{"compound": "ordered In0.25Ga0.25Al0.5P", "space_group": "R3m", "system": "1 + 1 superlattice", "method": "LAK", "calculated bandgap [eV]": 1.98}
{"compound": "ordered Hf0.5Zr0.5SnS2Se2", "space_group": "P3m1", "system": "2 + 2 superlattice", "method": "DFT (LDA)", "calculated bandgap [eV]": 0.40}